{"formula": "ferroelectric o-phase (Pca21) HfO2 (001) layer between two grounded Ti-terminated TiN (111) contacts", "case": "10 cation layers thick, rock-salt TiN strained to match the film, abrupt interfaces, single domain, polarization referenced to cubic fluorite, layers numbered from the interface the polarization points away from", "xc": "r2SCAN+rVV10", "remark": "not checked against measurements", "out-of-plane polar cation-anion offset in cation plane 2 [Å]": 0.28, "out-of-plane polar cation-anion offset in cation plane 3 [Å]": 0.29, "out-of-plane polar cation-anion offset in cation plane 4 [Å]": 0.29, "out-of-plane polar cation-anion offset in cation plane 5 [Å]": 0.29, "out-of-plane polar cation-anion offset in cation plane 6 [Å]": 0.29, "out-of-plane polar cation-anion offset in cation plane 7 [Å]": 0.29}
{"formula": "shorted capacitor of polar (Pca21) Hf0.5Zr0.5O2 (001) on Ti-ended TiN(111) and under Pd(111)", "case": "8 cation planes thick, ordered alloy, rock-salt TiN and fcc Pd strained to fit the film, abrupt single-domain model, polarization counted from cubic fluorite, polarized away from the top interface, planes counted from the interface that the polarization points away from", "xc": "r2SCAN+rVV10", "remark": "not checked against measurements; the top electrode is strained by up to 5.4%; the film became distorted at an interface", "out-of-plane polar cation-anion offset in cation plane 2 [Å]": 0.19, "out-of-plane polar cation-anion offset in cation plane 3 [Å]": 0.21, "out-of-plane polar cation-anion offset in cation plane 4 [Å]": 0.21, "out-of-plane polar cation-anion offset in cation plane 5 [Å]": 0.20, "out-of-plane polar cation-anion offset in cation plane 6 [Å]": 0.21, "out-of-plane polar cation-anion offset in cation plane 7 [Å]": 0.13}
{"formula": "ferroelectric o-phase (Pca21) Hf0.5Zr0.5O2 (001) layer between two grounded O-terminated IrO2 (100) contacts", "case": "8 cation planes thick, ordered alloy, rutile IrO2 strained to fit the film, abrupt single-domain model, polarization counted from cubic fluorite, with 1/2 O removed and 1/2 F added for each outermost cation at its top interface, polarized toward the top interface, planes counted from the interface that the polarization points away from", "xc": "r2SCAN+rVV10", "remark": "not checked against measurements; an electrode reconstructed; the film became distorted at an interface", "out-of-plane polar cation-anion offset in cation plane 2 [Å]": 0.11, "out-of-plane polar cation-anion offset in cation plane 3 [Å]": 0.19, "out-of-plane polar cation-anion offset in cation plane 4 [Å]": 0.19, "out-of-plane polar cation-anion offset in cation plane 5 [Å]": 0.20, "out-of-plane polar cation-anion offset in cation plane 6 [Å]": 0.20, "out-of-plane polar cation-anion offset in cation plane 7 [Å]": 0.20}
{"formula": "(001)-oriented polar orthorhombic HfO2 film (space group Pca2_1) between two short-circuited RuAl(110) electrodes", "case": "8 cation planes thick, CsCl-type RuAl strained to fit the film, abrupt single-domain model, polarization counted from cubic fluorite, polarized from bottom to top, with one O moved from the film's outermost layer into the electrode at the bottom interface, one per 79 Å², neutral cell, planes counted from the interface that the polarization points away from", "xc": "r2SCAN+rVV10", "remark": "not checked against measurements", "out-of-plane polar cation-anion offset in cation plane 2 [Å]": 0.30, "out-of-plane polar cation-anion offset in cation plane 3 [Å]": 0.31, "out-of-plane polar cation-anion offset in cation plane 4 [Å]": 0.31, "out-of-plane polar cation-anion offset in cation plane 5 [Å]": 0.32, "out-of-plane polar cation-anion offset in cation plane 6 [Å]": 0.32, "out-of-plane polar cation-anion offset in cation plane 7 [Å]": 0.33}
{"formula": "a shorted capacitor of polar (Pca21) Hf0.5Zr0.5O2 (111) between Ru(0001) electrodes", "case": "6 cation planes thick, ordered alloy, hcp Ru strained to fit the film, abrupt single-domain model, polarization counted from cubic fluorite, with Sr in place of all the outermost cations and 1 O removed for each outermost cation at its top interface, polarized away from the top interface, polarity named as it started, planes counted from the interface that the polarization points away from", "xc": "r2SCAN+rVV10", "remark": "not checked against measurements; the film didn't stay uniform, so its phase and any polarization are only the starting ones", "out-of-plane polar cation-anion offset in cation plane 2 [Å]": 0.22, "out-of-plane polar cation-anion offset in cation plane 3 [Å]": 0.12, "out-of-plane polar cation-anion offset in cation plane 4 [Å]": 0.15, "out-of-plane polar cation-anion offset in cation plane 5 [Å]": 0.14, "out-of-plane polar cation-anion offset in cation plane 6 [Å]": 0.18}
{"formula": "ferroelectric o-phase (Pca21) Hf0.5Zr0.5O2 (001) layer between two grounded Ti-terminated TiB2 (0001) contacts", "case": "8 cation planes thick, ordered alloy, AlB2-type TiB2 strained to fit the film, abrupt single-domain model, polarization counted from cubic fluorite, polarized from bottom to top, with one O moved from the film's outermost layer into the electrode at the bottom interface, one per 79 Å², neutral cell, planes counted from the interface that the polarization points away from", "xc": "r2SCAN+rVV10", "remark": "not checked against measurements", "out-of-plane polar cation-anion offset in cation plane 2 [Å]": 0.24, "out-of-plane polar cation-anion offset in cation plane 3 [Å]": 0.26, "out-of-plane polar cation-anion offset in cation plane 4 [Å]": 0.26, "out-of-plane polar cation-anion offset in cation plane 5 [Å]": 0.26, "out-of-plane polar cation-anion offset in cation plane 6 [Å]": 0.25, "out-of-plane polar cation-anion offset in cation plane 7 [Å]": 0.23}
{"formula": "ferroelectric o-phase (Pca21) ZrO2 (001) layer between two grounded Au (111) contacts", "case": "8 cation layers, face-centered cubic Au strained to fit the film, sharp single-domain model, P zero in cubic fluorite, layers numbered in the direction of the polarization", "xc": "r2SCAN+rVV10", "remark": "not checked against measurements; an electrode reconstructed", "out-of-plane polar cation-anion offset in cation plane 2 [Å]": 0.37, "out-of-plane polar cation-anion offset in cation plane 3 [Å]": 0.29, "out-of-plane polar cation-anion offset in cation plane 4 [Å]": 0.30, "out-of-plane polar cation-anion offset in cation plane 5 [Å]": 0.31, "out-of-plane polar cation-anion offset in cation plane 6 [Å]": 0.32, "out-of-plane polar cation-anion offset in cation plane 7 [Å]": 0.35}